Computed values

[transition-state theory on r2SCAN+rVV10] clean W(110) surface, tetrakis(dimethylamido)hafnium adsorbed on a full inhibitor layer of thiophene (bound by thiophene → C4H4S*; 2.7 per nm²), less one molecule per cell,, 1.48 nm² surface unit cell (remark: not checked against measurements; with estimated vibrations): molecular desorption activation energy from the local Arrhenius slope at 250 °C = 1.01 eV, log10 of the desorption prefactor of the molecularly adsorbed species in s⁻¹ at 250 °C = 19.1, log10 k_des (k_des in s⁻¹) for desorption of the intact molecule at 150 °C = 7.0, log10 k_des (k_des in s⁻¹) for desorption of the intact molecule at 250 °C = 9.3, log10 k_des (k_des in s⁻¹) for desorption of the intact molecule at 350 °C = 10.9
[a mean-field microkinetic model on r2SCAN+rVV10//rev-vdW-DF2 (worse than guessing on published processes)] thermal ALD of Rh on Rh(111) from Rh(acac)3, then CH3CH2I, then H2, doses: 10 Pa for 2 s then 100 Pa for 10 s then 100 Pa for 10 s, with 5 s purges, acac: acetylacetonate (remark: this model missed its lab check; the model has no sink for the precursor's carbon, so any that stays limits growth; the slab's lower magnetic state isn't used; no growth of Rh; that may be false, as this functional puts deposition too far uphill): net Rh loading per cycle at T = 100 °C = 0.00 atoms/nm², net Rh loading per cycle at T = 200 °C = 0.15 atoms/nm²
[r2SCAN+rVV10 on rescaled r2SCAN geometries] cobalt monoaluminide (CoAl) in Pm-3m, O bound to the Al vacancy (remark: not checked against measurements; run without spin, though r2SCAN would give the crystal moments; run without spin, though it lies lower with spin): base-10 logarithm of the number of vacancies per host atom needed to bind half of the oxygen atoms at 100 °C = -27.4, base-10 logarithm of the number of vacancies per host atom needed to bind half of the oxygen atoms at 400 °C = -15.5, base-10 logarithm of the number of vacancies per host atom needed to bind half of the oxygen atoms at 800 °C = -10.1
[r²SCAN] amorphous In-Ga-Zn oxide (In:Ga:Zn = 5:1:6), Zn atom (neighbours O at 1.87, 1.97 and 2.03 Å; H at 1.63 Å; nearest metal Zn at 2.60 Å; 1.63 Å from the defect) at an O vacancy holding one H (charge -1; as H on metal; the missing O was bonded to 2 In and 2 Zn; nearest metals Zn at 2.0 Å, Zn at 2.1 Å, In at 2.1 Å, In at 2.3 Å and In at 3.7 Å) (remark: not checked against measurements; a learned potential made the glass; metals trap two of the electrons, and in HSE06 such forms are almost never as stable as charge +1; includes a lasting rearrangement of the glass; without the cell's charged background, about 0.2 eV higher per unit of positive charge; with the core hole its sign may differ): initial-state ΔBE(Zn 1s) vs. the Zn mean in the defect-free film = 0.56 eV, ΔEB(Zn 1s, initial state) with respect to the same site in the defect-free cell = 0.70 eV
[r²SCAN] InGaZnO4 in a low-density amorphous state at 5.53 g/cm³, O atom (bonded to 1 In, 1 Ga and 1 Zn; to 1 In, 1 Ga and 2 Zn without the defect; 2.70 Å from the defect) at an O vacancy (charge +2; the missing O was bonded to 3 In and 1 Ga; nearest metals Ga at 2.1 Å, In at 2.4 Å, In at 2.4 Å, In at 2.6 Å and In at 3.1 Å) (remark: such values missed their lab check; a learned potential made the glass): nuclear quadrupole coupling constant C_Q of ¹⁷O = 2.98 MHz, electric-field-gradient (EFG) asymmetry η = 0.66
[PBEsol ΔSCF on r2SCAN+rVV10 geometries] HfO2 (amorphous, 6.7 surface OH per nm²), Br atom (no bond to the surface; accepting 5 H bonds from O) of reacted HBr (split into Br (with no bond to the surface) and H (on O)), areal coverage of 0.84 per square nanometer (remark: its lab check passed, but had no case like this; one small patch, and a learned potential made the glass; other products may be lower): Br 3d5/2 XPS binding energy referred to the vacuum level of the surface before adsorption and calibrated to a single measured peak = 72.73 eV
[ωB97M-V/SMD//B3LYP-D4] the aqueous cleavage of the Ge-O bond of Ge(OH)2F-OGe(OH)3 (a cluster model of GeO2) by acid hydrolysis with H3O⁺, 3 further explicit waters, etchant at 1 mol/L, associative path (remark: this method missed its lab check; probably too high, as the hydronium must stay beside the bond): electronic energy of the third intermediate (an adduct) with respect to the isolated reactants = -49.1 kJ mol⁻¹, ΔE_elec of TS4 (Ge–O cleavage) vs. separated reactants = -34.1 kJ mol⁻¹, relative electronic energy of the product complex (separated reactants set to zero) = -42.6 kJ mol⁻¹
[ωB97M-V//r2SCAN+rVV10] fluorinated α-Al2O3(0001) with 15.3 F/nm², reaction Al* + 3 F* + DME(g) → Al vacancy + AlF3(DME)(g) (DME = 1,2-dimethoxyethane) at a top Al atom (originally bonded to 3 O and 3 F), surface unit cell of 1.37 nm² (remark: not checked against measurements): ΔE_rxn per atom removed (overall reaction) = 2.96 eV
[LDA on r2SCAN+rVV10 geometries] vacuum-separated ZrO2 (111) slab containing 5 cation planes and constructed from the non-centrosymmetric orthorhombic structure (space group Pca2_1), polar axis ∥ c, biaxial strain ε = -3%, uncapped, P+ and P− faces as in the as-cut film (remark: not checked against measurements): parent-crystal energy at the film's strain, referenced to the bulk monoclinic P21/c phase at zero strain = 67.5 meV per cation
[scalar-relativistic r2SCAN] an isolated pair of neutral Si and Pb atoms, lowest electronic state found, positive if the Pb end is positive: permanent dipole moment (PDM) at R = 0.25 Å = 0.13 D, permanent dipole moment (PDM) at R = 0.3 Å = 4.80 D, permanent dipole moment (PDM) at R = 0.35 Å = 2.25 D, permanent dipole moment (PDM) at R = 0.4 Å = 2.82 D, permanent dipole moment (PDM) at R = 0.45 Å = 0.83 D, permanent dipole moment (PDM) at R = 0.5 Å = 0.14 D
[RPBE ΔSCF on r2SCAN+rVV10 geometries] bare Co(0001), surface Co atom (bonded to 9 Co, and to C of the adsorbate; 0.1 Å above the adsorbate-free surface's top heavy atom) beside reacted MgCp2 (split into C5H5Mg (on Co) and C5H5 (on Co)), coverage 1.19 per nm² (remark: its lab check passed, but had no case like this; other products may be lower; about the mean of a spin-split line): Co 2p3/2 CLS relative to the substrate component = -0.11 eV
[LDA] TiO2 (anatase, 8 f.u.) with Ti partially replaced by 2 Sc and 2 Sb, most stable configuration found, cell and ions fully relaxed, P2221 symmetry, ideal anatase axes (a ≤ b), single-domain response at fixed strain, T = 0 K (remark: the same calculation in r2SCAN+rVV10 missed its lab check): lowest principal static k-value = 17.0, second-largest eigenvalue of the total (electronic + ionic) dielectric tensor = 18.5, ε_static (largest eigenvalue) = 19.5
[ωB97M-V/SMD//B3LYP-D4] water-induced Si–O bond scission in the SiGe-oxide model cluster SiF3-OGe(OH)3 in aqueous media, associative reaction in pure water with 3 more waters included explicitly (remark: this method missed its lab check): electronic energy of the third intermediate (an adduct) with respect to the isolated reactants = -50.2 kJ mol⁻¹, ΔE_elec of TS4 (Si–O cleavage) vs. separated reactants = -36.7 kJ mol⁻¹, relative electronic energy of the product complex (separated reactants set to zero) = -56.6 kJ mol⁻¹
[B3LYP-D4/C-PCM with no outer waters] [Ga(OH)2(H2O)4]+ in water, octahedral, S = 0: highest harmonic frequency = 3819 1/cm
[RPBE] titanium(III) nitride (TiN) in Fm-3m, uniaxial tension along [111] superimposed on a constant hydrostatic tensile stress of 2 GPa, other stress components relaxed, stress and strain relative to the hydrostatic state (remark: past the first instability in r2SCAN): true stress σ at a tensile strain of 45% = 92.8 GPa, true stress σ at a tensile strain of 47.5% = 91.2 GPa
[G0W0@r2SCAN + r2SCAN+rVV10 relaxation energies] tellurobismuthite (dibismuth tritelluride), boron substituting for tellurium, Wyckoff position 6c, coordinated by 3 Bi and 2 Te at 3.36 Å on average (remark: spin-orbit coupling matters here, and is left out; a charge may not be stable; not converged with the cell's size; not checked against measurements): (-/2-) thermodynamic transition level above the valence band edge = 0.69 eV
[ωB97M-V//ωB97X-D3(BJ)] pre-reaction complex for the gas-phase abstraction reaction RhCl(CO)2 + CH3 → Rh(CO)2 + CH3Cl, calculated as a doublet (remark: not checked against measurements): H − H(separated reactants) at 298 K = -123.2 kJ mol⁻¹
[transition-state theory on r2SCAN+rVV10] α-quartz SiO2(0001) at a coverage of 9.7 F nm⁻², etch step (*O)SiF3 + FNO(g) → *ONO + SiF4(g) (FNO breaking the last Si-O back bond; once the site has reacted with 1 HF), 1.44 nm² supercell (remark: this method missed its lab check on barriers; a lower path may exist): log10 of the forward rate per vacant site (s⁻¹) from the gas at a reactant partial pressure of 1 Torr and 25 °C = -12.9, log10 of the forward rate per vacant site (s⁻¹) from the gas at a reactant partial pressure of 1 Torr and 250 °C = -7.4, log10 of the forward rate per vacant site (s⁻¹) from the gas at a reactant partial pressure of 1 Torr and 600 °C = -4.2, log10 of the forward rate constant (s⁻¹) at 25 °C, starting from the adsorbed reactant = -6.1, log10 of the forward rate constant (s⁻¹) at 250 °C, starting from the adsorbed reactant = 0.8, log10 of the forward rate constant (s⁻¹) at 600 °C, starting from the adsorbed reactant = 4.5
[r2SCAN+rVV10] perovskite SrTiO3 with 4 Ba for Sr in 8 formula units, one quasi-random cell, (001) film at +2% biaxial strain, space group Ama2, pseudocubic axes a ≤ b (remark: not checked against measurements; for one orientation of the dopants): unit-cell dimension a = 4.029 Å, lattice parameter b = 4.029 Å, c lattice parameter = 3.887 Å, volume per f.u. = 63.10 Å^3, average bond angle at the anions bridging octahedra = 171.5 degrees
[r2SCAN+rVV10] tetragonal (P42/nmc) HfO2 with Nd on 6.25% of the cation sites and compensating vacancies on 1.56% of the O sites, clamped to the polar phase's (111) plane at -2% biaxial strain, in its own lowest orientation, one quasi-random Hf30Nd2O63 cell (remark: the tetragonal cell is distorted, and is tetragonal only on average): mass density = 10.391 g/cc, effective phonon frequency of the polar modes = 218 1/cm
[LAK on r2SCAN geometries] amorphous In-Ga-Zn oxide (In:Ga:Zn = 1:2:1), O atom (bonded to 1 In, 2 Ga and 1 Zn; 3.57 Å from the defect) at an O vacancy (charge +2; the missing O was bonded to 3 Ga; nearest metals Ga at 2.0 Å, Ga at 2.1 Å, Ga at 2.2 Å, Zn at 2.7 Å and Zn at 3.1 Å) (remark: such values missed their lab check; a learned potential made the glass; the sign means little, as η is near 1): nuclear quadrupole coupling constant C_Q of ¹⁷O = -1.64 MHz
[r2SCAN with a full core hole] amorphous In-Ga-Zn oxide (In:Ga:Zn = 2:1:2), O atom (of a hydroxyl; neighbours Zn at 1.93 Å (which has 4 O), Zn at 2.07 Å (4 O), In at 2.43 Å (5 O); H at 0.979 Å; 0.98 Å from the defect) at interstitial H (charge +1; as a hydroxyl; nearest metals Zn at 2.4 Å, Zn at 2.5 Å, In at 2.8 Å, Ga at 3.0 Å and In at 3.1 Å), 1 eV broadening, energy scale calibrated to ZnO's measured peak (remark: not checked against measurements; a learned potential made the glass): oxygen K-edge photoabsorption cross section at peak 1 of 3 = 1.44 Mb, σ_peak (O K-edge, 2nd of 3 peaks) = 1.43 Mb, σ_peak (O K-edge XAS, peak 3 of 3) = 0.40 Mb
[PBE0-D3(BJ)//ωB97X-D3(BJ)] gas-phase dissociative attachment (e + SiH3(OCH2CF3) → OCH2CF3 + SiH3⁻) (remark: not checked against measurements): minimum energy thermochemically required for the reaction at 0 K = 3.15 eV
[RPBE//rev-vdW-DF2] TaCl4 adsorbed on the Si-terminated TaSi2(10-12) surface (remark: the same calculation in rev-vdW-DF2 missed its lab check on binding energies; some starts fell apart, so it may be short-lived): harmonic free energy of adsorption at 10 Pa and 200 °C = 0.53 eV, harmonic free energy of adsorption at 10 Pa and 300 °C = 0.82 eV, harmonic free energy of adsorption at 10 Pa and 400 °C = 1.11 eV
[LAK + Boltzmann transport with a constant mean free path] A15 Mo3Os in Pm-3n, r2SCAN lattice parameters and atomic positions (remark: not checked against measurements): relative resistivity change in a transverse magnetic field (orbital effect, averaged over three axes, B times mean free path of 100 T nm) = 4.1 %, relative resistivity change in a transverse magnetic field (orbital effect, averaged over three axes, B times mean free path of 1000 T nm) = 83 %, three-axis-averaged longitudinal orbital magnetoresistance at Bλ = 100 T·nm = 1.4 %, three-axis-averaged longitudinal orbital magnetoresistance at Bλ = 1000 T·nm = 21 %
[rev-vdW-DF2] cleavage of oxygen from surface-bound CH3O, with CH3 and O both staying adsorbed, on θ-CuAl2(001) terminated by aluminum (remark: this method missed its lab check): activation energy from the adsorbed reactant = 1.13 eV
[r2SCAN+rVV10] rutile TiO2/SnO2 (001) superlattice, alternating 2 and 2 cation planes, zero stress (remark: not checked against measurements): relative energy vs. 0.5 rutile TiO2 + 0.5 rutile SnO2 = 108.7 meV per formula unit
[CCSD(T)//ωB97X-D3(BJ)] gas-phase electron-impact dissociative ionization MoO2ClI + e⁻ → O⁺ + MoOClI + 2e⁻ (remark: not checked against measurements; a large triples correction): minimum energy thermochemically required for the reaction at 0 K = 19.65 eV
[r²SCAN] Si2N2O in Cmc21, vacancy of N, net spin 0 μB at charge +1 and 1 μB at charge 0 (remark: the same atoms are lower as another defect; from an extrapolated curve; such barriers missed their lab check, and real ones can be far lower): classical barrier for electron capture at charge state +1 (configuration-coordinate diagram) = 0.66 eV
[RPBE] Pd2Al3 in P-3m1, Pd vacancy (remark: the same calculation in r2SCAN missed its lab check on diffusion in compounds): effective E_f of the defect in stoichiometric material at 300 °C = 0.90 eV
[RPBE//r2SCAN+rVV10] Cu(111) with an adatom, reaction Cu(CH3COO)* → Cu(CH3COO)(g) at the added Cu atom (originally bonded to 3 Cu), 1.37 nm² cell (remark: not checked against measurements): desorption energy of the volatile etch product = 1.96 eV
[r2SCAN+rVV10 on rescaled rev-vdW-DF2 geometries] P in place of one Mo atom in the top plane of the Mo(111) surface (remark: the same calculation in rev-vdW-DF2 missed its lab check on pure metals): reaction energy of P-for-Mo substitution by PH3 gas, with 3/2 H2(g) and solid Mo as by-products = -2.54 eV, segregation energy E_seg with respect to the same type of site at a depth of 5.2 Å (negative if this site is favoured) = -2.79 eV